Simulation summary

crystal & system & functional & remark & result \\
\hline
a free-standing (111) film of 5 cation layers cut from cubic (Fm-3m) ZrO2 & with 2 H2O taken up on each face per 45 Å² cell & PBEsol on r2SCAN+rVV10 geometries & the same calculation in r2SCAN+rVV10 missed its lab check; the film left that phase as it relaxed, and what it became depends on the search; the bare film was held to its symmetry & reaction energy per H$_2$O taken up by the bare film (negative if exothermic) -1.400 eV \\
unsupported 6-cation-layer Hf$_{0.5}$Zr$_{0.5}$O$_2$ (110) slab cleaved from the tetragonal P42/nmc phase & indices based on a 3.6 × 3.6 × 5.2 Å unit cell, alternating Hf/Zr layers, 2 extra O (peroxo) per 26 Å² on each side & LDA on r2SCAN+rVV10 geometries & not checked against measurements; the bare film is only metastable; it may have no barrier to the lower form; only metastable & adsorption energy per O atom as peroxide, relative to the bare film and O$_2$ (negative if favorable) -0.534 eV \\
slab model of the orthorhombic Pca21 HfO$_2$ (101) surface (free-standing, 8 cation layers) & polar along c, each face carrying 1 NH in place of 1 O per 36 Å² & HSE06 on r2SCAN+rVV10 geometries & not checked against measurements; includes the effect of the field from its faces' net charge; the bare film is only metastable; it may have no barrier to the lower form; only metastable & surface functionalization energy per O replaced by NH (from the bare film, reactant NH$_3$, byproduct H$_2$O, negative if downhill) 0.876 eV \\